Compound; Method; Remark; Result
elementary step Al(CH3)2BrCl* → Al(CH3)BrCl* + CH3* on Al3Sc(111) with mixed Al/Sc termination; harmonic transition-state theory on rev-vdW-DF2; "this method missed its lab check on barriers; only an estimate, as no saddle converged"; "200 °C forward rate constant, log10(k/s⁻¹) 5.7; 300 °C forward rate constant, log10(k/s⁻¹) 6.7; 400 °C forward rate constant, log10(k/s⁻¹) 7.5; log10 of the reverse rate constant in s⁻¹ at 300 °C, per site at unit coverages 4.2"
gas-phase reaction Pt(CO)3 → Pt(CO)2 + CO; a collision-limit estimate on ωB97M-V//PBE0-D3(BJ); not checked against measurements; "log10(k∞,max/s⁻¹) at 200 °C 8.6; log10(k∞,max/s⁻¹) at 300 °C 10.2; log10(k∞,max/s⁻¹) at 400 °C 11.3"